Calculated properties

According to r2SCAN on HSE06 geometries, S on As's site next to a vacancy of Ga in zinc-blende GaAs (F-43m) (charge 0, spin 1, about Cs symmetry, nucleus: As with 4 Ga at 2.45 to 2.48 Å, 4.11 Å from the atom with the most spin, mean of 2 alike) (remark: the ground state is unsure; the isotropic part lacks core polarization; in a test radical the isotropic part was over 25% off the all-electron value) has a ⁷⁵As isotropic hyperfine coupling constant a_iso of 15.5 MHz and a ⁷⁵As anisotropic HFCC (A∥ − A_iso)/2 of 8.26 MHz.